Calculated properties

Calculations on Mn on Si's site in 4H-SiC (space group P63mc) (4H polytype, quasi-cubic (k) Si site, charge +1, 2 unpaired electrons, no free-carrier scattering, averaged over directions) with r2SCAN + T-matrix and Boltzmann transport (remark: this method missed its lab check on dopants that give free carriers; the defect's scattering is probably a little low; leaves out scattering by the defect's spin or reorientation) yield a phonon thermal conductivity at room temperature and a defect density of 1 × 10¹⁷ cm⁻³ of 428 W/(m K), a phononic thermal conductivity at room temperature with 1 × 10¹⁸ defects per cubic centimeter of 421 W/(m K), a lattice thermal conductivity at room temperature for a defect concentration of 1 × 10¹⁹ cm⁻³ of 374 W/(m K), a lattice thermal conductivity κ$_{L}$ (300 K, 1e20 defects/cm³) of 238 W/(m K) and a lattice part of the thermal conductivity at room temperature with 1 × 10²¹ defects per cm³ of 110 W/(m K).